DFT results

With r²SCAN+D4, we obtain for HgTeSeS in C2/m (remark: doubtful: it includes the strain energy of another functional's geometry) an energy relative to the composition-weighted average of HgTeSe2 and HgTeS2 in their C2/m forms of 3.634 meV per atom.

With r²SCAN+D3(BJ), we obtain for SnZnS3 in No. 148 a formation energy from the elements of -0.67 eV atom⁻¹.

Calculations on PtNiAl2 in I-4m2 with r2SCAN meta-GGA yield a density of 9.676 g/cm3, a mean nearest-neighbour distance of 2.556 Å, a lattice parameter a of 3.615 Å, a unit cell dimension c of 8.084 Å and a minimum nearest-neighbour distance for Pt of 2.556 Å.

With PET-OMat-S (machine-learned potential), we obtain for SnTi4N2O in No. 187 a Voigt–Reuss–Hill shear modulus of 94.14 GPa, a Young's modulus E in the Hill approximation of 240.0 GPa, a C11 of 291.6 GPa, a C12 of 104.0 GPa, a C13 of 129.9 GPa and a C33 of 290.6 GPa.

With DFT (PBEsol), we obtain for LaMgPd2Zn in I-4m2 a lowest zone-center optical phonon frequency (negative if imaginary) of 86.27 1/cm, an ab-plane electron-phonon resistivity at 300 K of 17.14 μΩ·cm, a phonon resistivity ρph parallel to c at T = 300 K of 20.70 μΩ·cm, an electron-phonon coupling strength λ of 0.348 and an electron MFP at 300 K of 8.224 nm.

Calculations on Ga3InTe3S in No. 156 (ε_biax = +1% in the (0001) plane) with HSE06+D3 yield an atomic volume of 30.4 Å3/atom.

Calculations on MoTiNb2 in No. 35 with r2SCAN meta-GGA yield an average DOS within approximately ±0.2 eV of the Fermi level of 1.260 states/eV per atom, a mean Fermi speed of 3.454 10⁵ m/s, an isotropically averaged Drude plasma energy of 5.737 eV and a bulk resistivity × MFP, directional mean of 6.639 10⁻¹⁶ Ω m².

With MACE-MPA-0 (machine-learned potential), we obtain for HfRuIrAl in F-43m a bulk modulus K of 232 GPa.

With DFT (PBEsol), we obtain for AlSiCN in No. 156 an atomic volume of 10.4 Å3/atom.

Calculations on SnSrSO6 in No. 149 with SevenNet-l3i5+D3(BJ) (machine-learned potential) yield a formation energy from the elements of -1.69 eV atom⁻¹.

With DFT (PBEsol), we obtain for Al2GaNP2 in No. 8 a formation energy from the elements of -0.61 eV atom⁻¹.

With r²SCANh, we obtain for InScS2 in No. 194 (biaxially strained by -4.5% in the (0001) plane, cell otherwise fixed) (remark: doubtful) a calculated minimum direct band gap of 2.210 eV.